Calculated properties

According to PET-MAD-S 1.6 (machine-learned potential), a hcp silver(0001) slab in P63/mmc (12.0 Å thick layer) has a surface energy γ of 0.90 J m-2. When Ag (Fm-3m) is measured, the mean surface energy is 1.14 J/m². According to PET-OMat-S (machine-learned potential), a CuNiCo(100) slab in C2/m (12.2 Å thick layer) has a surface energy γ of 2.22 J m-2. At the SevenNet-l3i5 (machine-learned potential) level, an ordered Hf0.5Ti0.5O2(100) slab in I-4m2 (7.8 Å thick layer) shows a surface energy γ of 0.69 J m-2. At the DFT-PBE level, an ordered Cd0.5Zn0.5Se0.5Te0.5(11-20) slab in R3m (6.6 Å thick layer) shows a surface energy γ of 0.27 J m-2. At the SevenNet-0 (machine-learned potential) level, an ordered CuTe0.5Se0.5(11-20) slab in P-6m2 (8.1 Å thick layer) shows a surface energy γ of 0.03 J m-2. At the DFT-PBEsol level, an ordered Zr0.5Ti0.5Si2(110) slab in F222 (4.3 Å thick layer) shows a surface energy γ of 2.01 J m-2. According to DFT-PBEsol, a β-cobalt(110) slab (9.8 Å thick layer) (remark: doubtful: it includes the strain energy of another functional's geometry) has a surface energy γ of 3.39 J m-2. As measured, Co (Fm-3m) has a mean surface energy of 2.282 J/m² (high temperature, near melting point). At the DFT-PBEsol level, the (10-10) surface of HfTi2N3 in P-3m1 (10.6 Å film) shows a surface energy γ of 2.89 J m-2. According to DFT (LDA), the (11-20) surface of InAl2N2As in P3m1 (3.5 Å film) (remark: doubtful: it includes the strain energy of another functional's geometry) has a surface energy γ of 0.76 J m-2. According to DFT-PBEsol, an ordered Mg0.5Zn0.5Se(11-20) slab in R3m (8.2 Å thick layer) has a surface energy γ of 0.43 J m-2. According to DFT (LDA), a rock-salt lead sulfide(110) slab (8.3 Å thick layer) has a surface energy γ of 0.45 J m-2. At the RPBE level, an Al2GaPAs2(100) slab in I-4m2 (8.0 Å thick layer) (remark: doubtful: it includes the strain energy of another functional's geometry) shows a surface energy γ of 0.60 J m-2. At the DFT-PBE level, a theta-alumina(001) slab in C2/m (5.5 Å thick layer) shows a surface energy γ of 0.91 J m-2. In the lab, Al2O3 (phase not stated) shows a mean surface energy of 0.905 J/m² (face). According to PET-MAD-S 1.6 (machine-learned potential), the (11-20) surface plane of strontium subnitride (Sr2N) in R-3m (7.7 Å thick layer) has a surface energy γ of 0.56 J m-2. According to DFT-PBEsol, a SnZnCdNi(11-20) slab in P3m1 (6.3 Å thick layer) has a surface energy γ of 0.96 J m-2. According to DFT-PBE, a GdFeO3-type barium zirconium sulfide(001) slab (13.9 Å thick layer) (remark: doubtful: it includes the strain energy of another functional's geometry) has a surface energy γ of 0.53 J m-2. According to DFT-PBE, an AlAg(11-20) slab in R-3m (7.4 Å thick layer) has a surface energy γ of 0.78 J m-2. According to PET-OMat-S (machine-learned potential), the (111) surface plane of blue gold (In2Au) (3.8 Å thick layer) has a surface energy γ of 0.40 J m-2. At the DFT-PBEsol level, a PdCo(10-10) slab in P63/mmc (9.2 Å thick layer) shows a surface energy γ of 1.83 J m-2. At the RPBE level, a SnPb2Se3(11-20) slab in P-3m1 (8.5 Å thick layer) (remark: doubtful: it includes the strain energy of another functional's geometry) shows a surface energy γ of 0.11 J m-2. At the PET-MAD-S 1.6 (machine-learned potential) level, the (001) surface of B20 NiSi in P213 (4.5 Å film) shows a surface energy γ of 1.11 J m-2. According to DFT-PBEsol, a bcc indium(111) slab (7.7 Å thick layer) (remark: doubtful: it includes the strain energy of another functional's geometry) has a surface energy γ of 0.44 J m-2. Measurements on In (I4/mmm) find a mean surface energy of 0.63 J/m² (generally measured just below the melting point). At the PW91 level, a Co3Fe2(001) slab in I4/mmm (21.3 Å thick layer) (remark: doubtful: it includes the strain energy of another functional's geometry) shows a surface energy γ of 2.63 J m-2. According to DFT-PBE, a pyrite-type CdSe2(001) slab in Pa-3 (6.7 Å thick layer) has a surface energy γ of 0.13 J m-2. According to rigid-ion Morse (force field), the (111) surface plane of lithium oxide (Li2O) in Fm-3m (15.9 Å thick layer) has a surface energy γ of 0.65 J m-2. According to WC, the (111) surface of Cu2O in Pn-3m (9.8 Å film) (remark: doubtful: it includes the strain energy of another functional's geometry) has a surface energy γ of 1.20 J m-2. At the PBE+D3(BJ) level, a rutile tin dioxide(100) slab in P42/mnm (9.7 Å thick layer) shows a surface energy γ of 1.41 J m-2. According to revPBE, the (001) surface plane of titanium monoboride (TiB) in Pnma (4.5 Å thick layer) (remark: doubtful: it includes the strain energy of another functional's geometry) has a surface energy γ of 3.05 J m-2. At the DFT (r2SCAN) level, a rutile molybdenum dioxide(001) slab in P42/mnm (5.4 Å thick layer) (remark: doubtful: it includes the strain energy of another functional's geometry) shows a surface energy γ of 1.36 J m-2. According to SevenNet-0 (machine-learned potential), a D022 Pd3Nb(100) slab (7.9 Å thick layer) has a surface energy γ of 1.38 J m-2. According to PET-OMat-S+D3(BJ) (machine-learned potential), the (010) surface of SiGe2N4 in P21/m (7.6 Å film) has a surface energy γ of 2.49 J m-2. At the DFT (LDA) level, a BiNa3O4(100) slab in I-42m (5.2 Å thick layer) (remark: doubtful: it includes the strain energy of another functional's geometry) shows a surface energy γ of 0.81 J m-2.